Within r²SCAN, MoTiTa<sub>2</sub>P<sub>4</sub> in P3m1, no. 156 (remark: doubtful) is found to have an electron-phonon resistivity at 300 K of 60 micro-ohm cm.
Ru<sub>2</sub>HfSi<sub>2</sub> in I4/mmm, no. 139 (lattice parameters set to HfNi<sub>2</sub>Si<sub>2</sub> values) was studied in r²SCAN, where its electron-phonon resistivity at 300 K equals 15 micro-ohm cm.
Within r²SCAN, PdSrSb in P-6m2, no. 187 is found to have an electron-phonon resistivity at 300 K of 21 micro-ohm cm.
AgPtY in Cmcm, no. 63 was studied in GGA-PBEsol, where its electron-phonon resistivity at 300 K equals 15 micro-ohm cm.
GaTaAs in P4/nmm, no. 129 was studied in r²SCAN, where its electron-phonon resistivity at 300 K equals 23 micro-ohm cm.
Within GGA-PBEsol, TiSc<sub>2</sub>B<sub>6</sub> in P6/mmm, no. 191 is found to have an electron-phonon resistivity at 300 K of 9 micro-ohm cm.
PtZr<sub>3</sub> in Pm-3n, no. 223 was studied in GGA-PBEsol, where its electron-phonon resistivity at 300 K equals 71 micro-ohm cm.
Au<sub>2</sub>ScMg in Fm-3m, no. 225 was studied in r²SCAN (remark: doubtful: two programs disagree under PBEsol), where its electron-phonon resistivity at 300 K equals 13 micro-ohm cm.